## KRb2ScCl6 (R-3, #148)
WC results
remark: doubtful: it includes the strain energy of another functional's geometry
energy of mixing ΔE_mix (reference states: K3ScCl6 and Rb3ScCl6, both in space group R-3): -7.260 meV per atom